HSE06 run on Li2TlI3 (P-4m2), neutral missing I atom (v_{I}) (4-fold site), 48-atom cell (remark: doubtful: a missing or small moment may come from starting with too little spin, or none) finished: theoretical gap between the highest occupied and lowest unoccupied levels = 0.000 eV
DSH run on Ba2CuF6 (Cmce), neutral missing F atom (v_{F}) (3-fold site), 36-atom cell finished: theoretical gap between the highest occupied and lowest unoccupied levels = 3.123 eV, net μ_spin per cell = 3 μ_B, maximum site-projected spin moment = 0.905 μ_B
r2SCAN run on BaVS2O8 (R-3), Cr substitutional on vanadium (Cr_{V}), 1 in 4 (remark: doubtful) finished: theoretical gap between the highest occupied and lowest unoccupied levels = 1.156 eV
HSE06 run on Sn3Sb4 (P-43m), neutral Sb-on-Sn antisite, 28-atom cell finished: theoretical gap between the highest occupied and lowest unoccupied levels = 0.000 eV
r2SCAN run on 21R-carborundum (R3m), Se substitutional on Si (Se_{Si}) (site 1 of 7), 3.57% Se finished: theoretical gap between the highest occupied and lowest unoccupied levels = 0.000 eV
MVS run on B3Sb2As (P3m1), C substituting for Sb (site 1 of 2), 25% C finished: theoretical gap between the highest occupied and lowest unoccupied levels = 0.000 eV
LC-ωPBE run on Ba2LaRuO6 (P-1), Na substitutional on Ba (Na_{Ba}), 1 in 6 (remark: not the ground state) finished: theoretical gap between the highest occupied and lowest unoccupied levels = 5.300 eV, net μ_spin per cell = 10 μ_B, maximum site-projected spin moment = 1.968 μ_B
r2SCAN run on zirconium tritelluride, neutral Zr-on-Te antisite defect (Zr_{Te}) (next to 4 Zr) in a sheet, 32-atom cell finished: theoretical gap between the highest occupied and lowest unoccupied levels = 0.000 eV